Calculated properties

DD-PBE0 on HSE06 geometries run on monoclinic HfO2 [P21/c], interstitial Mo, charge +1, spin 1/2, about C1 symmetry, nucleus: Hf with 7 O at 2.10 to 2.26 Å, 2.85 Å from the atom with the most spin (remark: hardly checked against measurements for such a metal; the isotropic part lacks core polarization) finished: isotropic component of the ¹⁷⁷Hf hyperfine tensor = -4.62 MHz, ¹⁷⁷Hf anisotropic hyperfine parameter b (A∥ = a + 2b) = 0.26 MHz
PBEsol+SOC + Landauer transport run on metal-to-metal interface of bcc W(110) with an interfacial O dose of 7 × 10¹⁴ at/cm², bottom layer named first, in-plane close-packed directions parallel (remark: the same calculation in r2SCAN missed its lab check on sharp joins of pure metals; an idealized interface) finished: resistance-area product = 1.10 fΩ m², average electron reflection coefficient = 45.0 %, area-normalised Landauer conductance, G/A = 0.4102 ×10¹⁵ S/m²
HSE06 run on B4C [Cm], H on C's site, on the 2a site with 4 B neighbours at a mean 1.56 Å (remark: the host's gap may be too narrow; this method missed its lab check) finished: transition level ε(+/0) measured from the VBM = 0.36 eV, transition level ε(+/0) measured down from the CBM = 3.44 eV, transition level ε(0/-) measured from the VBM = 0.93 eV, transition level ε(0/-) measured down from the CBM = 2.87 eV
r2SCAN with semicore states run on amorphous InGaZnO4, Zn atom (bonded to 5 O at 1.90 to 2.18 Å), defect-free, quenched sample 2 (remark: such values missed their lab check; a learned potential made the glass) finished: ⁶⁷Zn quadrupole coupling constant (C_Q) = -19.1 MHz
PBEsol run on Ag at the bcc Mo Σ17 (530)[001] symmetric tilt grain boundary, A = 0.87 nm² per solute (remark: only its sign in r2SCAN was checked against measurements) finished: Rice-Wang change in work of separation per solute atom, solute left in its as-cleaved position (negative if embrittling) = -0.64 eV
rev-vdW-DF2 run on splitting of chemisorbed CH₃CCH₃ into adsorbed CH₃CCH₂ and a hydrogen adatom on Si-terminated C54-type TiSi₂(111) finished: C-H bond length in the transition state (breaking bond) = 1.72 Å, TS imaginary mode frequency with a frozen slab (absolute value) = 659 cm^-1, net QTAIM charge on the adsorbate in the transition state = -1.23 e, zero-point energy contribution to the forward activation barrier = -0.13 eV
HSE06 run on w-Zn₀.₆₇Mg₀.₃₃O with 12.5% Ga and 6.25% compensating vacancies on the cation sublattice, no applied stress, one SQS realization with cell contents Zn₂₃Mg₁₆Ga₆O₄₈ (remark: this method missed its lab check) finished: theoretical band-gap energy (counting any defect levels) = 2.97 eV
RPBE//r2SCAN+rVV10 run on clean (0001) surface of ruthenium, inhibitor layer of FC6H4NH2 (bound by FC6H4NH2 → C6H5NF* + ½ H2), in-plane cell area 1.57 nm² (remark: r2SCAN+rVV10 missed its lab check on layers' densities and losses) finished: full-layer coverage, until sites run out or further molecules gain over 2.0 eV less than the first = 3.2 molecules per nm²
ωB97M-V//ωB97X-D3(BJ) run on gaseous SOBr⁻, anion of: bromooxosulfur (remark: a ground state's spin is unsure) finished: 2S+1 (ground state) = 3
rev-vdW-DF2 run on P_Ti defect 3.8 Å beneath the Si/Ti-terminated (0001) surface of Ti₅Si₃ finished: signed vertical distance of P above the clean slab's top atoms = -3.86 Å, P off-centering distance = 0.43 Å, d_min(P–Ti) = 2.43 Å, d_min(P–Si) = 2.44 Å, Bader charge of the phosphorus atom = -1.03 e, maximum displacement of the host atoms = 0.27 Å
r2SCAN+rVV10 run on wurtzite Al₀.₆₇Sc₀.₃₃N containing 8.33 at.% boron relative to total cations, biaxially strained (-2%) (0001) film, single Al₂₈Sc₁₆B₄N₄₈ SQS, coherent polarization reversal through the layered hexagonal phase (remark: not checked against measurements) finished: polarization switching barrier = 297.0 meV per formula unit, E_reversed − E_initial (dopants fixed in place) = 16.9 meV per formula unit
transition-state theory on optB88-vdW//r2SCAN+rVV10 (no better than guessing on published processes) run on (100) face of Cu₂O with 5.6 bridging OH groups per square nanometer, as a model of natively oxidized copper, against amorphous SiO₂ with 4.1 OH groups per square nanometer, initial uptake of tetrakis(dimethylamido)titanium with no inhibitor, precursor pressure of 10 Pa (remark: r2SCAN+rVV10 missed its lab check on sticking probabilities; first steps on ideal surfaces, not a film's selectivity; one patch of a glass that a learned potential made; the slab has a lower form; this approach missed its lab check on selectivity; uptake on SiO2 may be too high) finished: log10 of the uptake rate on oxidised Cu over that on SiO₂ at 150 °C = 0.0, log10 of the uptake rate on oxidised Cu over that on SiO₂ at 250 °C = -0.1, log10 of the uptake rate on oxidised Cu over that on SiO₂ at 350 °C = -0.8
ωB97M-V//ωB97X-D3(BJ) run on dissociation of gas-phase InCl₃(CO)⁺ into InCl₂(CO)⁺ and Cl (remark: not checked against measurements) finished: ΔE_diss(0 K) = 0.83 eV
r2SCAN run on fluorite-type CoSi2 [Fm-3m], Zr migration by the vacancy mechanism, path: the lowest for long-range travel, on Co's site, paired with a vacancy of Co (remark: not checked against measurements) finished: activation barrier for hopping = 2.46 eV
r2SCAN run on Hf₀.₅Zr₀.₅O₂:Ca (Pca2₁, 6.25% cation-site substitution, 3.12% of O sites vacant for charge balance), mechanically free, single Hf₁₅Zr₁₅Ca₂O₆₂ SQS, monodomain, long axis as 1, polarization as 3, sign of P taken from the fluorite reference (remark: not checked against measurements) finished: e33 piezoelectric coefficient = -1.02 C m⁻², e31 piezoelectric coefficient = -1.16 C m⁻², e32 piezoelectric coefficient = -1.53 C m⁻², e15 piezoelectric coefficient = -0.20 C m⁻², e24 piezoelectric coefficient = 0.59 C m⁻²
r2SCAN-D4//PBE0-D3(BJ) run on gas-phase reaction InMe2(SiMe3) → InMe2 + SiMe3 (remark: not checked against measurements) finished: bond-breaking enthalpy at 298 K = 232.5 kJ mol⁻¹
HSE06 at r2SCAN's lattice run on zinc-blende gallium monoarsenide, nitrogen–hydrogen defect pair (N(As)–Hᵢ), charge +1, C3v symmetry, local vibrational mode: the 3rd highest of 4, 2-fold degenerate finished: harmonic vibrational frequency (64-site supercell, single k-point) = 436 cm^-1
PBE0-D3(BJ)/SMD//B3LYP-D4 run on Zr–O bond cleavage in Zr(OH)₂F-OZr(OH)₃ (a cluster model of ZrO₂) by H₂O₂ in aqueous solution with the reagent's O–O bond left intact, 3 extra explicit H2O, [etchant] = 1 M, incoming ligand coordinates to the metal first (remark: this method missed its lab check; a lower path may exist; the metal has fewer neighbors than in many solids, so may react far more easily than its film; the metal may hold too few waters; ωB97M-V's barriers on metals are below measured ones; forms with a further bridge, which can be much lower, were left out) finished: ΔG‡ at 25 °C (maximum rise in G from the reactants or any prior on- or off-path minimum) = 81.3 kJ mol⁻¹, lg(k/s⁻¹) per bond from Eyring theory at 25 °C and c(etchant) = 1 mol/L = -1.4
ωB97M-V//ωB97X-D3(BJ) run on gaseous PH(SH), name: hydrido(sulfanyl)phosphorus (remark: not checked against measurements) finished: AIE = 8.04 eV
r2SCAN+rVV10 run on anatase TiO₂ supercell of 16 formula units with 1 Sc and 1 Ta substituting for Ti, lowest-energy configuration found, zero stress, space group Pmm2 (remark: not checked against measurements) finished: shortest unit-cell edge = 3.791 Å, middle value of the three lattice constants = 3.797 Å, longest lattice parameter = 9.615 Å, V per formula unit = 34.60 Å3, maximum displacement d_max from ideal sites = 0.15 Å
r2SCAN on r2SCAN+rVV10 geometries run on amorphous SiCN:H with a hydrogen content of 39 at.% (simulation cell Si₃₆N₂₂C₂₈H₅₄), reaction Si-CH3 + HF → Si-F + CH4 of one molecule with one Si-CH3 bond, attack on Si (linked to 1 H, 3 C) with C leaving (linked to 3 H, 1 Si, at 105°/113°/114° to the breaking bond), for one representative linkage of 1.87 Å (remark: barely checked against measurements; the glass is a bond-switching model; probably about 0.2 eV too low, to judge by coupled cluster on molecules) finished: E(TS) − E(free molecule) − E(empty glass) = 1.54 eV, transition-state energy above the molecule's lowest state beside the bond = 2.00 eV
r2SCAN+rVV10 run on β-ZrF₄(100) bearing one additional ZrF₄ unit, ligand transfer F* + Hhfac → hfac* + HF, which hands hfac to the added Zr atom (originally bonded to 6 F), 1.54 nm² slab cell (remark: this method missed its lab check on barriers; a lower path may exist; the saddle may be that of another motion) finished: intrinsic activation energy (relative to the adsorbed reactant) = 1.03 eV, transition-state energy vs. reactants at infinite separation = -0.16 eV, backward barrier from the adsorbed product state = 0.03 eV
r2SCAN+rVV10 run on clean Si(001)-2×1, with one As atom in the nearest like top site that isn't bonded to the site, reaction BH3(g) → BH2* + H* (dissociative adsorption) at the two atoms of one dimer (bare Si and bare Si), 2.36 nm² cell (remark: this method missed its lab check on barriers) finished: activation barrier from the adsorbed state = 0.07 eV, saddle-point energy relative to the separated reactants = -2.16 eV, reverse activation barrier Ea(rev) = 0.04 eV
r2SCAN on r2SCAN+rVV10 geometries run on amorphous SiOCN network in which 11% of the atoms are hydrogen (simulation cell Si₄₀O₄₀N₁₈C₁₀H₁₄), one Ne atom, single-cell bottleneck in a ring containing 7 silicon, 2 nitrogen and 5 oxygen atoms, center-to-nearest-atom distance 1.73 Å in the pristine glass, closest approach 2.31 Å between Ne and O (remark: not checked against measurements; the glass is a bond-switching model) finished: energy barrier for permeation from the gas phase to the highest saddle point on the most favourable path through the glass = 1.13 eV, activation energy for diffusion, from the most stable site to the top of the easiest path through the glass = 1.18 eV
ωB97M-V//ωB97X-D3(BJ) run on gas-phase dissociative electron attachment e⁻ + SnH3(OMe) → SnH2(OMe)⁻ + H (remark: not checked against measurements) finished: thermochemical threshold Eth(0 K) = 0.94 eV
RPBE//rev-vdW-DF2 run on reaction SiCl2SiCl3* → SiCl3* + SiCl2* on Si-terminated tetragonal MoSi2(112) precovered with 3.2 CH per nm², slab cell with a surface area of 1.24 nm² (remark: the surface itself rearranges; the barrier may be too high, as the path starts above the reactants' lowest state) finished: Ea of the reverse step, with the products adsorbed apart as the reference = 2.09 eV
r2SCAN on HSE06 geometries run on beta-Ga2O3 [C2/m], Si on Ga's site next to interstitial O, charge 0, spin 1/2, on the Ga site with 4 O at a mean 1.84 Å, about C1 symmetry, nucleus: Si with 5 O at 1.69 to 1.76 Å, part of the defect, 1.7 Å from the atom with the most spin (remark: this charge is never the stable one; the isotropic part lacks core polarization) finished: ²⁹Si isotropic hyperfine coupling constant = 33.0 MHz, anisotropic part b of the silicon-29 hyperfine interaction (where A∥ = a + 2b) = -1.25 MHz
ωB97M-V//ωB97X-D3(BJ) run on the gas-phase dissociation Ta(NtBu)(NH2) → Ta(NH2) + NtBu (remark: not checked against measurements) finished: bond strength (BDE, 0 K) = 5.73 eV
a collision-limit estimate on PBE0-D3(BJ) run on gas-phase reaction SnH → Sn + H (remark: not checked against measurements; spin-orbit coupling is treated only roughly) finished: common logarithm of an upper bound on the high-pressure-limit rate constant in s⁻¹ at 200 °C = -11.0, common logarithm of an upper bound on the high-pressure-limit rate constant in s⁻¹ at 300 °C = -6.5, common logarithm of an upper bound on the high-pressure-limit rate constant in s⁻¹ at 400 °C = -3.4
RPBE run on C at the coincidence interface of Al(111) with Al2-terminated α-Al2O3(0001), one solute atom per 0.83 nm², matched at 3:1 surface cells, rotated by 30°, Al2O3 strained by 2.8% and 2.8% (remark: not checked against measurements; an idealized interface, with no sites tried inside the Al2O3; the interface's composition is only metastable; a lower, rearranged form isn't counted) finished: E_seg,min (from a bulk Al interstitial site, negative if bound) = -0.59 eV
RPBE on rescaled rev-vdW-DF2 geometries run on subsurface interstitial H under the Al-terminated RuAl(100) surface, the most weakly bound atom of an adsorbed layer of 9.8 H atoms/nm² (7 per cell), with the others left on the surface, most stable site 2.15 to 4.3 Å deep (remark: the same calculation in rev-vdW-DF2 missed its lab check on pure metals) finished: energy relative to the H adatom = 0.73 eV
r2SCAN-D4/SMD//B3LYP-D4 run on the aqueous cleavage of the Ga-O bond of Ga(OH)2(H2O)-OSi(OH)3 (a cluster model of a silicate of Ga) by OH⁻, 3 further explicit waters, etchant at 1 mol/L, hydrolysis (remark: this method missed its lab check; includes the metal's uptake of water; the metal may hold too few waters; forms with a further bridge, which can be much lower, were left out) finished: free energy of the pre-reaction complex with respect to the isolated reactants at 25 °C = -77.8 kJ mol⁻¹, Gibbs energy of the transition state relative to the separated reactants (Ga-O breaks and 2 H transfers, 25 °C) = -28.6 kJ/mol, Gibbs free energy of the product complex relative to the separated reactants at 25 °C = -63.5 kJ mol⁻¹